Calculated properties

Crystal  Case  Theory  Remark  d(C–H) [Å]  d(C–N) [Å]  Height h above the top non-H atom of the adsorbate-free slab [Å]
amorphous SiO2 with 4.1 OH per nm²  C atom (bonded to 3 H and N; one of 2 alike) of intact adsorbed 1,3-dimethylimidazol-2-ylidene, coverage 0.69 per nm²  r2SCAN+rVV10  one small patch, and a learned potential made the glass; the surface is metastable, as it has a lower form; at best metastable, as a reacted form is lower  1.09  1.46  0.3